Computed values

At the ensemble Monte Carlo (on r2SCAN's valleys corrected by HSE06, with an input set by hand) level, CaAu2O4 [I41/a] (bands: hse06, direction: fastest, kelvin: 300, field: 300, length: 50, mass: 1.0) (remark: with an input chosen by hand, still rising where the simulation ends) shows a peak drift velocity v_p of electrons of 0.71 10⁷ cm/s. At the r2SCAN level, Fe4Al3Si [#123] shows an incompressibility of 166 GPa. According to r2SCAN+rVV10, GeS2 [#166] has a formation energy per atom of -0.28 eV atom⁻¹. Experimentally, GeS2 (phase not stated) has a formation enthalpy of -125.4 kJ/mol (298 K). At the r2SCAN+U level, Na2CoGeO4 [#31] shows a computed electronic band gap of 2.27 eV. According to AMSET (on HSE06's bands), K2Cu2ThS4 [#12] has a μ_n (photodiode) of 11.9 cm²/Vs and a hole mobility in the photodiode of 7.4 cm²/Vs. At the r2SCANh level, GaSb3O6 [#9] shows a volume of 16.5 Å^3/atom. At the Boltzmann equation in r2SCAN level, K2PdP2 [Cmcm] shows a relative coherence contribution to the lattice thermal conductivity at 300 K (BTE, r2SCAN) of 11.75 %, a ratio of the largest to the smallest principal lattice thermal conductivity at 300 K calculated with r2SCAN of 1.83, a minimum over directions of the r2SCAN lattice thermal conductivity (LTC) at 300 K of 0.80 W/mK, a mode-averaged phonon linewidth normalized by frequency at 300 K with the r2SCAN meta-GGA of 3.5 % and a direction-averaged lattice contribution to the thermal conductivity at 300 K from Boltzmann transport theory at the r2SCAN level of 1.07 W/mK. According to r2SCAN's bands fitted to HSE06's (with spin-orbit coupling), CuCd2AlSe2S2 [#8] has an E_CBM − E_VBM of the bands used (HSE06+SOC) of 1.53 eV.